Simulation summary

When Ag(111) on Ga2O3(010) (β-gallia structure) is calculated with r2SCAN+rVV10 with HSE06 band edges, the n-type Schottky barrier height is 1.49 eV. When a film of HfSiS(001) (P4/nmm) on BeSe(110) (F-43m) is calculated with r2SCAN+rVV10 with HSE06 band edges (remark: this method failed a lab check: a barrier's change between two metals on one substrate), the n-type Schottky barrier height is 1.90 eV and the p-type Schottky barrier height is 1.43 eV. When a film of YGe3(010) (Cmcm) on LiH(100) (Fm-3m) is calculated with r2SCAN+rVV10 with HSE06 band edges (remark: this method failed a lab check: a barrier's change between two metals on one substrate), the n-type Schottky barrier height is 0.50 eV and the p-type Schottky barrier height is 3.46 eV. We ran r2SCAN+rVV10 with HSE06 band edges on a film of HfSi(001) (Pnma) on Ca3AsN(110) (Pnma) (remark: this method failed a lab check: a barrier's change between two metals on one substrate) and found that its n-type Schottky barrier height is 1.15 eV and its p-type Schottky barrier height is 0.48 eV. When an YAu/InP(001) Schottky junction is calculated with r2SCAN with HSE06 band edges (remark: this method failed its lab check), the n-type Schottky barrier height is -0.15 eV and the p-type Schottky barrier height is 1.49 eV. We ran r2SCAN with HSE06 band edges on Pb on InAs(001) (remark: this method failed a lab check: a barrier's change between two contacts on one III–V crystal; this method failed a lab check: a barrier's change between two nitrides or other such compounds on Si or Ge) and found that its n-type Schottky barrier height is -0.17 eV and its p-type Schottky barrier height is 0.42 eV. When Pt3Sn(111) on SiO2(110) (rutile structure) is calculated with r2SCAN+rVV10 with HSE06 band edges, the n-type Schottky barrier height is 4.20 eV. We ran r2SCAN+rVV10 with HSE06 band edges on CuZn(110) on LiGaO2(010) (β-NaFeO2 type) and found that its n-type Schottky barrier height is 1.57 eV. When a film of MgAu(111) (Pm-3m) on BaNb2O6(021) (C2221) is calculated with r2SCAN+rVV10 with HSE06 band edges (remark: this method failed a lab check: a barrier's change between two metals on one substrate), the n-type Schottky barrier height is 0.25 eV and the p-type Schottky barrier height is 4.09 eV. When the amorphous CaO–GaSb interface is calculated with r2SCAN with hybrid band edges (remark: a learned potential made the glass; this method failed its lab check), the CBO (insulator relative to the semiconductor) is 1.377 eV and the VBO (hole barrier) is 2.875 eV. We ran r2SCAN with HSE06 band edges on an Os/c-BN(110) Schottky junction (remark: this method failed its lab check) and found that its n-type Schottky barrier height is 3.42 eV and its p-type Schottky barrier height is 2.36 eV. When an Au2Ga/Si(001) Schottky junction is calculated with r2SCAN with HSE06 band edges (remark: this method failed its lab check), the n-type Schottky barrier height is 0.72 eV and the p-type Schottky barrier height is 0.40 eV.